DFT results

Task: estimate the r2SCAN meta-GGA result for O interstitial in 2:1:1 (In:Ga:Zn) amorphous In-Ga-Zn oxide (charge -1, with O bonded to Ga at 1.82 Å, Zn at 2.04 Å, In at 2.13 Å) (remark: a learned potential made the glass).
Answer: q_Bader of that O -1.09 e